Computed values

Compound & Symmetry & Functional & Result \\
\hline
Ba3La4O9 & R3 & r2SCAN meta-GGA & distance between the nearest lanthanum and oxygen atoms 2.32 angstrom; distance between the nearest barium and oxygen atoms 2.60 angstrom \\
NiKP3O9 & R3 & r²SCAN+U & Ps 1.8 μC cm⁻²; upper bound on the polarization switching barrier 18.1 meV/atom; polar double-well depth (upper bound) 18.1 meV/atom; upper bound on the ideal switching field 178 MV/cm; energy of the nonpolar reference structure relative to the polar phase 18.1 meV/atom \\